{"formula": "Mg1 O3 Zr1", "sg": "Pnma, orthorhombic", "xc": "r2SCAN", "mean atomic volume [Å³/atom]": 11.5}